BaSeS in Cmcm, neutral vacant Se site (Vac<sub>Se</sub>), 30-atom simulation cell, with respect to the elemental phases | rev-vdW-DF2 (remark: doubtful: it includes the strain energy of another functional's geometry) | formation enthalpy: 0.27 eV
omega-titanium, substitutional Bi atom (Bi<sub>Ti</sub>) (11-fold site), 1 out of 36 | r²SCAN | ΔE<sub>sub</sub>: 0.26 eV
NaAlSe<sub>2</sub> in C2/m, neutral antisite Na on the Al sublattice (Na<sub>Al</sub>), cell size N<sub>atoms</sub> = 48 | GGA-PBEsol | theoretical largest E<sub>g</sub> near the Fermi energy: 1.739 eV | theoretical occupied-unoccupied gap: 1.739 eV
Rh2PdCu9 in P4/mmm, Au substituting for Cu (site 3 of 4), 1 in 36 | HSE | electronic density of states near the Fermi level (within about 0.4 eV): 0.425 states/eV per atom
ZrNi<sub>2</sub>Si<sub>2</sub> in Fmmm | HSE | theoretical band gap: 0.00 eV
AgPd3Au2Sn8 in Pm | r²SCAN | mean atomic volume: 22.5 Å³ per atom
YSc<sub>2</sub>In<sub>3</sub>N<sub>6</sub> in Pmm2, C incorporated on the N sublattice (C<sub>N</sub>) (site 3 of 6), 1 out of 12 | DFT-LDA (remark: doubtful: the moment doesn't fit the electron count, so bands are partly filled on this k-mesh) | total spin magnetic moment of the cell: 0.501 μ_B | maximum local spin moment: 0.173 μ_B
TiGeTe<sub>4</sub> in Cmc2<sub>1</sub>, two-dimensional (2D) nanosheet, 2-layer-thick film | rVV10 | conduction-band effective mass: 0.42 m_e
Ag<sub>5</sub>Al, (10-10)-oriented film, approximately 9 Å in thickness, {11-20}-oriented in the parent hexagonal frame, copper in place of the outermost silver | HSE (remark: doubtful) | electronic density of states near the Fermi level (within about 0.2 eV): 0.207 states/eV per atom
RhCu<sub>5</sub> in P4/mmm, (101) face, 10.0 Å thick film | HSE (remark: doubtful: it includes the strain energy of another functional's geometry) | surface formation energy: 1.57 J m-2
MgFeAlO4 in Imma | HSE (remark: not the ground state) | ΔH<sub>f</sub>: -2.56 eV atom⁻¹
Pd4Al in P213, (001) surface, 9.9 Å film | DFT-LDA | work function φ: 4.89 eV
Cu<sub>4</sub>Ag<sub>4</sub>Al in Cm | HSE | theoretical band gap: 0.00 eV
La3Sb2S in P-3m1, (10-10) surface, 7.7 Å film | GGA-PBEsol | surface formation energy: 1.28 J m-2
Ca<sub>3</sub>MnGa<sub>3</sub>Ge<sub>2</sub> in P-62m | HISS | magnetization M: 0.44 μ_B/atom
La<sub>2</sub>Pd<sub>2</sub>Pt<sub>4</sub>Ga in C2 | GGA-PBEsol | mean atomic volume: 18.6 Å³ per atom
EuPdP in P63/mmc | HSE | theoretical band gap: 0.00 eV
Co<sub>2</sub>Ag<sub>2</sub>Cu in R3m, neutral vacant Co site (Vac<sub>Co</sub>) (next to 6 Ag and 6 Co), cell size N<sub>atoms</sub> = 35 | r²SCAN | electronic density of states near the Fermi level (within about 0.4 eV): 0.497 states/eV per atom | spin polarization around the Fermi energy: -47.18 % | total spin magnetic moment of the cell: 24.69 μ_B | maximum local spin moment: 2.019 μ_B
Ni<sub>9</sub>Ge<sub>2</sub>As in P4/mmm, In incorporated on the Ge sublattice (In<sub>Ge</sub>), 1 out of 8 | GGA-PBEsol | ΔE<sub>sub</sub>: 0.96 eV
Mg<sub>2</sub>Cd<sub>4</sub>S<sub>4</sub>TeSe in Cm | r²SCAN-L | conduction-band effective mass: 0.18 m_e
Ga<sub>4</sub>Se<sub>3</sub>S in Cm | vdW-DF2 (remark: doubtful: it includes the strain energy of another functional's geometry) | enthalpy of mixing ΔH<sub>mix</sub> from the P63/mmc end members GaSe and GaS: 5.953 meV per atom
MgRuAs in P-62m, (10-10) face, 11.6 Å thick film | r²SCAN+SOC | surface formation energy: 1.45 J m-2
Mo<sub>2</sub>CoB<sub>2</sub>, (100)-oriented film, about 11 Å thick, with iron in place of the outermost cobalt | r²SCAN | electronic density of states near the Fermi level (within about 0.2 eV): 0.568 states/eV per atom | spin polarization around the Fermi energy: -2.51 % | maximum local spin moment: 3.167 μ_B
MgPdAuZn in F-43m, (110) face, 13.3 Å thick film | HSEsol (remark: doubtful: it includes the strain energy of another functional's geometry) | surface formation energy: 1.17 J m-2